Calculations on Ba4Zr2Nb10O17F2 (No. 139) with r2SCAN yield a formation energy from the elements of -2.78 eV atom⁻¹.
Calculations on Sr3HfTiGeO9 (No. 156) with r2SCAN yield a formation energy from the elements of -3.19 eV atom⁻¹.
With HSE06, we obtain for LaCu3Ti4O12 (No. 71) a formation energy from the elements of -2.53 eV atom⁻¹.
Calculations on Fe3Ni18Al2B6 (No. 166) with r2SCAN yield a formation energy from the elements of -0.30 eV atom⁻¹.
Calculations on CsCa3O (No. 99) with r2SCAN yield a formation energy from the elements of -1.23 eV atom⁻¹.
With r2SCAN, we obtain for Ta9TlGaTe4 (No. 123) a formation energy from the elements of -0.13 eV atom⁻¹.
Calculations on CaNi2Al3 (No. 191) with r2SCAN yield a formation energy from the elements of -0.48 eV atom⁻¹.
With r2SCAN, we obtain for TiOsIrGa (No. 216) a formation energy from the elements of -0.73 eV atom⁻¹.
Calculations on La3O4Cl (No. 123) with r2SCAN yield a formation energy from the elements of -3.56 eV atom⁻¹.
Calculations on Zn2InTaN4 (No. 121) with r²SCAN+rVV10 yield a formation energy from the elements of -0.58 eV atom⁻¹.
Calculations on SrO (P63/mmc) with r2SCAN yield a formation energy from the elements of -2.89 eV atom⁻¹. As measured, SrO (NaCl type, Fm-3m) has a formation enthalpy of -592 kJ/mol (298 K).
With r²SCAN+rVV10, we obtain for La6PtI10 (P-1) a formation energy from the elements of -1.53 eV atom⁻¹.
With r2SCAN, we obtain for YCr4C4 (I4/m) a formation energy from the elements of -0.18 eV atom⁻¹.
Calculations on NiCu6Zn8 (No. 221) with r2SCAN yield a formation energy from the elements of -0.08 eV atom⁻¹.
With PBEsol, we obtain for MgSeO3·3H2O (No. 198) a formation energy from the elements of -1.28 eV atom⁻¹.
Calculations on Mo2GaB2 (Cmmm) with r2SCAN yield a formation energy from the elements of -0.31 eV atom⁻¹.